crystal	system	functional	remark	result
amorphous In-Ga-Zn oxide (In:Ga:Zn = 1:1:4)	O atom (bonded to 1 In and 2 Zn; 2.95 Å from the defect) at interstitial H (charge -1; as a hydroxyl; nearest metals Zn at 2.5 Å, In at 2.6 Å, Zn at 2.9 Å, In at 2.9 Å and Zn at 3.4 Å)	DFT (r2SCAN)	such values missed their lab check; a learned potential made the glass; metals trap two of the electrons, and in HSE06 such forms are almost never as stable as charge +1; includes a lasting rearrangement of the glass	¹⁷O quadrupolar coupling constant C_Q 4.94 MHz; quadrupole asymmetry parameter η 0.69
amorphous In-Zn-O with In:Zn = 5:1	O atom (bonded to 4 In at 2.20 to 2.25 Å), defect-free, melt-quenched sample 3	LAK on r2SCAN geometries	such values missed their lab check; a learned potential made the glass	¹⁷O quadrupolar coupling constant C_Q -2.33 MHz